Simulation summary

compound, system, theory, remark, reactive adsorption energy from the gas (negative if exothermic) [eV]
"ClF3 adsorbed on Si(111), with one CH3 on each top Si atom", "coverage 0.87 per nm², reacted: split into FCl (unbound), CH3F (with CH3 from the surface, unbound) and F (on Si), 2 Cl-F bonds opened", r²SCAN+rVV10, not checked against measurements, -4.59
H2O2 on the clean rutile SnO2(110) surface, "coverage 0.78 per nm², reacted: split into O2H (on Sn) and H (on O), 1 O-H bond opened", rev-vdW-DF2//r²SCAN+rVV10, depends on the slab's thickness; other products may be lower, -1.88
"WF6 on chlorinated α-phase Al2O3(0001), terminal Cl density 5.1 nm⁻², bridging OH density 5.1 nm⁻²", "coverage 0.73 per nm², reacted: WF6Cl (with Cl from the surface, on Al)", HSE06-D3//r²SCAN+rVV10, not checked against measurements; other products may be lower, -0.41
"hexafluorobutadiene adsorbed on GaN(0001), with NH2 on three in four of the top Ga atoms and NH3 on the rest", "coverage 0.95 per nm², reacted: split into C4H2NF5 (with NH2 from the surface, unbound) and F (on Ga), 1 C-F bond opened", rev-vdW-DF2//r²SCAN+rVV10, not checked against measurements; the slab has an unscreened polarization field; other products may be lower, -2.25
O2 on β-Si3N4(0001) terminated by 6.0 Si-H plus 6.0 NH per nm², "coverage 0.67 per nm², reacted: O2H (with H from the surface, on Si)", HSE06-D3//r²SCAN+rVV10, not checked against measurements; other products may be lower, -2.43
GaMe3 adsorbed on bare rutile GeO2(110), "coverage 0.93 per nm², reacted: split into GaC2H6 (on O) and CH3 (on Ge), 1 Ga-C bond opened", r²SCAN+rVV10, not checked against measurements; depends on the slab's thickness; other products may be lower, -2.76
"TaCl5 on a (2×1)-O overlayer at threefold hollows on W(110), θ_O = 1/2 ML", "coverage 0.88 per nm², reacted: split into TaCl3 (on O and W) and 2 × Cl (on W), 2 Ta-Cl bonds opened", rev-vdW-DF2, not checked against measurements; other products may be lower, -2.60
MoF6/bixbyite-In2O3(111) (clean surface), "coverage 0.56 per nm², reacted: split into MoOF5 (with O from the surface, on In) and F (on In), 1 Mo-F bond opened", HSE06-D3//r²SCAN+rVV10, not checked against measurements; other products may be lower, -4.07
"atomic N adsorbed on Pt(111), with a quarter layer of O in fcc hollows (2×2)", "coverage 0.94 per nm², reacted: NO (with O from the surface, on Pt)", RPBE, not checked against measurements; other products may be lower, -4.68
SiH(CH3)3 adsorbed on the bare (110) surface of Ta, "coverage 0.81 per nm², reacted: split into SiC3H9 (on Ta) and H (on Ta), 1 Si-H bond opened", rev-vdW-DF2, the same calculation in r2SCAN+rVV10 missed its lab check; other products may be lower, -2.04
"SiH3(NMe2) adsorbed on bare diamond(100), with symmetric dimers (2×1)", "coverage 0.99 per nm², reacted: split into SiH2 (on C), H (on C) and C2H6N (on C), 1 Si-H and 1 Si-N bonds opened", ωB97M-V//r²SCAN+rVV10, the same calculation in r2SCAN+rVV10 missed its lab check; other products may be lower, -5.25
"HBr/IrO2(110), clean surface", "coverage 0.83 per nm², reacted: split into Br (on Ir) and H (on O), 1 Br-H bond opened", rev-vdW-DF2, the same calculation in r2SCAN+rVV10 missed its lab check; the thin slab distorts, -2.86